Calculated properties

RPBE predicts that the monatomic N adsorbate on a slab of Ru(0001) with H filling every fcc hollow (adsorbate surface density 0.99 × 10¹⁸ m⁻²) (remark: at best metastable, as a reacted form is lower in r2SCAN+rVV10; a bond of the surface opens) has a shortest adsorbate–surface N–Ru distance of 1.96 Å.